Q: What does PBE+D3(BJ) give for stishovite (SiO2) in P42/mnm?
A: The energy relative to the Pna21 structure is 81.44 meV/atom.

Task: estimate the PET-OMat-S+D3(BJ) (machine-learned potential) result for magnesium silicon nitride in R-3m, rhombohedral.
Answer: energy relative to the Pna21 structure 208.8 meV/atom

Task: estimate the PBE result for zinc germanium nitride in P2_1/c, monoclinic (remark: doubtful: it includes the strain energy of another functional's geometry).
Answer: energy relative to the Pna21 structure 69.32 meV/atom